First-principles data

harmonic transition-state theory on rev-vdW-DF2 gives the dissociation of adsorbed CH3CH(CH3)OH to adsorbed CH3CH(CH3)O and H on Rh(111) with 1.9 preadsorbed acetylacetonate ligands per nm² (1.57 nm² cell, acac: acetylacetonate) (remark: this method missed its lab check on clean surfaces' barriers; the barrier may be too high, as the path starts above the reactants' lowest state; may be too fast, as any rise to the separated fragments isn't counted) a log10 of the forward rate constant in s⁻¹ (200 °C) of 3.3, a log10 of the forward rate constant in s⁻¹ (300 °C) of 5.0 and a log10 of the forward rate constant in s⁻¹ (400 °C) of 6.2.
r²SCAN+rVV10 predicts that one Pb atom on free-standing monolayer 1T-SnS2 with two S vacancies, one in each face and as close as they can be (at the transition state for passing through) has a distance from the sheet's mid-plane of 3.25 Å, a Bader charge of Pb of 0.98 e, a Hirshfeld moment of Pb of 0.00 μB, a net spin moment of 0.0 μB, a shortest Pb-S distance of 2.59 Å and a deformation energy of the sheet of 3.67 eV.